Computed values

Au in Im-3m
functional: r²SCAN
density of states within about 0.4 eV of the Fermi level: 0.269 states/eV per atom

Hf3B2Bi in P63/mmc
functional: r²SCAN
remark: doubtful
density of states within about 0.4 eV of the Fermi level: 0.373 states/eV per atom

YbAs in Fm-3m
functional: r²SCAN+D4
density of states within about 0.4 eV of the Fermi level: 5.000 states/eV per atom

Be3Nb in R-3m, V substituting for Nb (16-fold site), 1 in 12
functional: LAK
density of states within about 0.4 eV of the Fermi level: 0.264 states/eV per atom